Compound & Case & Functional & Remark & Nuclear quadrupole coupling constant C_Q of ¹⁷O [MHz] \\
\hline
a-InGaO (In:Ga = 2:1) & O atom (bonded to 2 In and 1 Ga; 3.58 Å from the defect) at interstitial H (charge -1; as a hydroxyl; nearest metals Ga at 2.4 Å, In at 2.4 Å, Ga at 2.4 Å, In at 2.7 Å and Ga at 2.7 Å) & LAK on r²SCAN geometries & such values missed their lab check; a learned potential made the glass; the structure isn't a minimum in HSE06; metals trap two of the electrons, and in HSE06 such forms are almost never as stable as charge +1 & 4.07 \\